Calculated properties

PBEsol on r²SCAN geometries gives an extra Al atom in amorphous Ge2As3Se5 (mean over cells' lowest sites) (remark: not checked against measurements; a learned potential made the glass; the guest binds to a flaw of the glass in some cells; a charge between them is left out, as it didn't stay on the guest; inside a band) a charge-state transition level (3+/1+) referenced to the VBM of -0.25 eV. r²SCAN+rVV10 with HSE06 band edges + a hydrogenic model with r²SCAN's band mass gives B_i in alpha-bismuth(III) selenide (remark: a lower state may be missing; spin-orbit coupling matters here, and is left out; this method missed its lab check) a charge-state transition level (1+/0) referenced to the VBM of 0.81 eV and a charge-state transition level (1+/0) under the CBM of 0.00 eV. r²SCAN with HSE06 band edges gives interstitial Co in HfZrO4 in P-1 (an ordered alloy) (remark: a lower state may be missing; less sure for a partly filled d or f shell; the host's gap may be too narrow) a charge-state transition level (3+/2+) referenced to the VBM of 1.34 eV, a charge-state transition level (3+/2+) under the CBM of 4.03 eV, a charge-state transition level (2+/1+) referenced to the VBM of 3.02 eV, a charge-state transition level (2+/1+) under the CBM of 2.36 eV, a charge-state transition level (1+/0) referenced to the VBM of 4.11 eV and a charge-state transition level (1+/0) under the CBM of 1.27 eV. DD-r²SCAN gives the (Sn_Hf–Li_i) defect complex in m-hafnia (M_tot = 0 μ_B at q = +1, M_tot = 1 μ_B at q = 0) (remark: one charge is never the lowest (negative U)) a charge-state transition level (1+/0) referenced to the VBM of 5.12 eV and a charge-state transition level (1+/0) under the CBM of 1.46 eV. DD-r²SCAN predicts that Be on Ga's site next to Mg on Ga's site in beta-Ga2O3 in C2/m (in its lowest form at each charge) (remark: not checked against measurements) has a charge-state transition level (0/1-) referenced to the VBM of 1.81 eV, a pressure derivative of the (0/-1) level position above the valence-band maximum of -17 meV/GPa and a pressure coefficient of the (0/-1) transition level relative to the conduction band, as depth below the CBM of 62 meV/GPa. DFT-r2SCAN predicts that the (Si_C–F_i) defect complex in 4H-silicon carbide (at the k site of the C sublattice, magnetization 1 μB (charge state +2) and 0 μB (charge state +1), metastable geometry in charge state +1) (remark: one charge is never the lowest (negative U); one charge would lose its carrier to a band; this method missed its lab check) has a charge-state transition level (2+/1+) referenced to the VBM of 0.00 eV and a charge-state transition level (2+/1+) under the CBM of 2.61 eV. G₀W₀@r²SCAN + r²SCAN relaxation energies gives Co on Nb's site in B-Nb2O5 in C2/c (remark: less sure for a partly filled d or f shell; a charge may not be stable; the host's gap is unsure; not converged with the cell's size; not checked against measurements) a charge-state transition level (1-/2-) referenced to the VBM of 1.58 eV. DFT-HSE06 predicts that the (Al_Ga–O_i) defect complex in monoclinic IGZO in P2/m (no cation disorder, net spin moment per supercell 1 μB in charge state +1 and 0 μB in charge state 0) has a charge-state transition level (1+/0) referenced to the VBM of 0.74 eV and a charge-state transition level (1+/0) under the CBM of 2.28 eV. r²SCAN with HSE06 band edges predicts that N_O in Aurivillius-phase strontium bismuth tantalate in Cmc2_1 (lattice site of multiplicity 8 and Wyckoff letter b, bonded to 1 Ta, bond lengths averaging 1.89 Å) (remark: the host's gap is unsure; this method missed its lab check) has a charge-state transition level (3+/1-) referenced to the VBM of 1.89 eV and a charge-state transition level (3+/1-) under the CBM of 1.88 eV. DD-RSH-CAM predicts that Ca_B in cubic boron arsenide in F-43m (remark: not converged with the cell's size; this method missed its lab check) has a charge-state transition level (1+/0) referenced to the VBM of 0.33 eV and a charge-state transition level (1+/0) under the CBM of 1.47 eV. DFT-HSE06 gives the (O_N–S_N) defect complex in c-boron nitride (lowest formation energy configuration for each q) (remark: the pair may not be bound; not checked against measurements) a charge-state transition level (2+/0) referenced to the VBM of 4.39 eV, a pressure derivative of the (+2/0) level position above the valence-band maximum of 9 meV/GPa and a pressure coefficient of the (+2/0) transition level relative to the conduction band, as depth below the CBM of -5 meV/GPa. DD-RSH-CAM predicts that Pd on Al's site in YAG (Y3Al5O12) in Ia-3d (on the 16a site with 6 O neighbours at a mean 1.92 Å) (remark: less sure for a partly filled d or f shell; the host's gap may be too wide) has a charge-state transition level (1+/0) referenced to the VBM of 3.62 eV, a charge-state transition level (1+/0) under the CBM of 4.46 eV, a charge-state transition level (0/1-) referenced to the VBM of 4.00 eV, a charge-state transition level (0/1-) under the CBM of 4.08 eV, a charge-state transition level (1-/2-) referenced to the VBM of 6.46 eV and a charge-state transition level (1-/2-) under the CBM of 1.62 eV. r²SCAN with HSE06 band edges + a hydrogenic model with r²SCAN's band mass predicts that Na_i in cubic ordered Ga0.75Al0.25P in P-43m (alloy with ordered site occupancies) (remark: a lower state may be missing) has a charge-state transition level (1+/0) referenced to the VBM of 2.25 eV and a charge-state transition level (1+/0) under the CBM of 0.04 eV. HISS predicts that Hf_Al in wurtzite aluminum nitride in P6_3mc (M_tot = 0 μ_B at q = +1, M_tot = 1 μ_B at q = 0) (remark: this method missed its lab check) has a charge-state transition level (1+/0) referenced to the VBM of 5.48 eV and a charge-state transition level (1+/0) under the CBM of 1.14 eV. DD-RSH-CAM predicts that Rh_Ge in triclinic ordered GeSe0.75S0.25 in P-1 (ordered alloy, Wyckoff position 2i with 1 S and 2 Se neighbors at an average distance of 2.53 Å) (remark: less sure for a partly filled d or f shell; a charge may not be stable) has a charge-state transition level (2-/3-) referenced to the VBM of 1.33 eV and a charge-state transition level (2-/3-) under the CBM of 0.08 eV. HISS predicts that Pt_Zn in wurtzite zinc oxide (total magnetic moment 0 μB for q = 0 and 1 μB for q = -1, metastable configuration at q = 0) (remark: this method missed its lab check) has a charge-state transition level (0/1-) referenced to the VBM of 2.79 eV and a charge-state transition level (0/1-) under the CBM of 0.67 eV. DFT-HSE06 predicts that an adsorbed Al adatom on a free-standing single puckered layer of GeS (remark: the same atoms are lower as another defect; such values missed their lab check) has a charge-state transition level (1+/0) referenced to the VBM of 1.55 eV, a charge-state transition level (1+/0) under the CBM of 0.91 eV, a (+1/0) charge transition level relative to the vacuum level of -4.04 eV, a charge-state transition level (0/1-) referenced to the VBM of 1.64 eV, a charge-state transition level (0/1-) under the CBM of 0.82 eV and a (0/-1) charge transition level relative to the vacuum level of -3.96 eV. DD-RSH-CAM + a hydrogenic model with r²SCAN's band mass predicts that C_Sb in cubic ordered AlSb0.125As0.875 in F-43m (alloy with ordered site occupancies) (remark: this method missed its lab check) has a charge-state transition level (0/1-) referenced to the VBM of 0.08 eV and a charge-state transition level (0/1-) under the CBM of 1.70 eV. DFT-r2SCAN predicts that N_O in rhombohedral LAO (M_tot = 2 μ_B at q = +1, M_tot = 1 μ_B at q = 0) (remark: one charge is never the lowest (negative U); the spin is unsure; this method missed its lab check) has a charge-state transition level (1+/0) referenced to the VBM of 0.63 eV and a charge-state transition level (1+/0) under the CBM of 3.76 eV. DFT-HSE06 predicts that Sn-site vanadium in rutile tin dioxide in P4_2/mnm (lowest formation energy configuration for each q) (remark: not checked against measurements) has a charge-state transition level (1+/0) referenced to the VBM of 1.12 eV, a pressure derivative of the (+1/0) level position above the valence-band maximum of 3 meV/GPa and a pressure coefficient of the (+1/0) transition level relative to the conduction band, as depth below the CBM of 52 meV/GPa. DFT-r2SCAN gives an additional rhodium atom in the amorphous Ta3N5 matrix (ground-state site in each structural model, averaged over models) (remark: not checked against measurements; a learned potential made the glass; charge or spin leaves the guest in some cells; a charge between them is left out, as it didn't stay on the guest) a charge-state transition level (1+/1-) referenced to the VBM of 1.37 eV. DFT-HSE06 predicts that Au_Cd in zinc-blende cadmium sulphide (remark: spin-orbit coupling matters here, and is left out; less sure for a partly filled d or f shell) has a charge-state transition level (2+/0) referenced to the VBM of 0.33 eV, a charge-state transition level (2+/0) under the CBM of 1.78 eV, a charge-state transition level (0/1-) referenced to the VBM of 0.91 eV and a charge-state transition level (0/1-) under the CBM of 1.19 eV. DD-r²SCAN predicts that Cu on Zn's site in ZnTe in F-43m (net spin 1 μB at charge 0 and 0 μB at charge -1) has a charge-state transition level (0/1-) referenced to the VBM of 0.35 eV and a charge-state transition level (0/1-) under the CBM of 2.15 eV. Measurements on ZnTe (F-43m) find a defect level above the valence band of 150 meV, or 0.15 eV (for Cu, acceptor). r²SCAN+rVV10 with spin–orbit coupling predicts that a vacancy of In beside an adatom of H in free-standing monolayer InSe (remark: such values missed their lab check) has a charge-state transition level (0/1-) referenced to the VBM of 2.09 eV, a charge-state transition level (0/1-) under the CBM of -0.04 eV, a (0/-1) charge transition level relative to the vacuum level of -4.15 eV, a charge-state transition level (1-/2-) referenced to the VBM of 2.36 eV, a charge-state transition level (1-/2-) under the CBM of -0.31 eV and a (-1/-2) charge transition level relative to the vacuum level of -3.88 eV. DFT-r2SCAN predicts that Ge on Hf's site in HfSiO4 in I41/amd (net spin 1 μB at charge -1 and 0 μB at charge -2) (remark: one charge is never the lowest (negative U); this method missed its lab check) has a charge-state transition level (1-/2-) referenced to the VBM of 3.17 eV and a charge-state transition level (1-/2-) under the CBM of 2.82 eV. DFT-r2SCAN predicts that Re_Mg in rock-salt magnesium oxide (M_tot = 2 μ_B at q = +1, M_tot = 1 μ_B at q = 0) (remark: this method missed its lab check) has a charge-state transition level (1+/0) referenced to the VBM of 3.88 eV and a charge-state transition level (1+/0) under the CBM of 1.82 eV. G₀W₀@r²SCAN + r²SCAN+rVV10 relaxation energies gives Nb on As's site in alpha-As2Te3 in C2/m (on the 4i site with 6 Te neighbours at a mean 2.87 Å) (remark: spin-orbit coupling matters here, and is left out; less sure for a partly filled d or f shell; not converged with the cell's size; not checked against measurements) a charge-state transition level (2+/1+) referenced to the VBM of 0.44 eV. HISS predicts that Va_Be in α-beryllium oxide (M_tot = 3 μ_B at q = +1, M_tot = 2 μ_B at q = 0) (remark: this method missed its lab check) has a charge-state transition level (1+/0) referenced to the VBM of 1.65 eV and a charge-state transition level (1+/0) under the CBM of 9.19 eV. r²SCAN+rVV10 with HSE06 band edges predicts that Ge_Te in rhombohedral Bi3SbTe6 in R-3m (ordered alloy, 3-fold Bi-coordinated 6c site, mean host bond length 3.07 Å) (remark: a charge may not be stable; spin-orbit coupling matters here, and is left out; this method missed its lab check) has a charge-state transition level (4+/2-) referenced to the VBM of 0.16 eV and a charge-state transition level (4+/2-) under the CBM of 0.54 eV. DD-RSH-CAM predicts that Ag_Mo in 2H-molybdenum diselenide (remark: less sure for a partly filled d or f shell) has a charge-state transition level (0/1-) referenced to the VBM of 0.59 eV and a charge-state transition level (0/1-) under the CBM of 0.79 eV. DD-RSH-CAM gives interstitial Mo in 2H-WSe2 in P63/mmc (remark: a lower state may be missing; less sure for a partly filled d or f shell; a charge may not be stable; this method missed its lab check) a charge-state transition level (3+/2+) referenced to the VBM of 0.01 eV, a charge-state transition level (3+/2+) under the CBM of 1.50 eV, a charge-state transition level (1+/0) referenced to the VBM of 1.31 eV, a charge-state transition level (1+/0) under the CBM of 0.20 eV, a charge-state transition level (0/1-) referenced to the VBM of 1.48 eV and a charge-state transition level (0/1-) under the CBM of 0.03 eV. HSE06 + a hydrogenic model with r²SCAN's band mass predicts that I on Te's site in BiSbTe3 in P2/m (an ordered alloy, on the 2n site with 1 Sb + 2 Bi neighbours at a mean 3.04 Å) (remark: an unsure finite-size correction; spin-orbit coupling matters here, and is left out; this method missed its lab check) has a charge-state transition level (1+/0) referenced to the VBM of 0.63 eV and a charge-state transition level (1+/0) under the CBM of 0.00 eV.